Computed values

Within HSE06, interstitial H near the interface of nitrided SiO2 on 4H-SiC(11-20) (3.8 Å into the 4H-SiC from interface 2, bonded to 1 C + 1 Si at charge +1, bonded to 3 Si at charge -1) (remark: one site in one model; a metastable level; this method missed its lab check; includes rebonding) is found to have a vertical level above valence band of 4H-SiC (charge 0 to +1) of -0.25 eV, a relaxation energy after the vertical transition (charge 0 to +1) of 2.70 eV and a mass-weighted displacement ΔQ between the charge states (+1/0) of 2.2 amu^½ Å.